## Hf3NSi3TaW [P-31m, No. 162]
r2SCAN results
net magnetic moment: 0.0 μB/atom

## Ba3Pt2Te [P63/mmc]
r2SCAN+rVV10 results
net magnetic moment: 0.0 μB/atom

## YPt4Au4 [I4/mmm]
r2SCAN results
net magnetic moment: 0.0 μB/atom

## MgO4Sc2 [Cmcm, No. 63]
r2SCAN results
net magnetic moment: 0.0 μB/atom

## Ni7Pt5 [P2, No. 3]
r2SCAN results
net magnetic moment: 0.6 μB/atom

## AsCuIInO3 [P-1, No. 2]
r2SCAN+rVV10 results
net magnetic moment: 0.0 μB/atom

## CdI2-type nickel dioxide
r2SCAN+U results
net magnetic moment: 0.0 μB/atom

## C3Hg4Zr4 [P-3m1, No. 164]
r2SCAN results
net magnetic moment: 0.0 μB/atom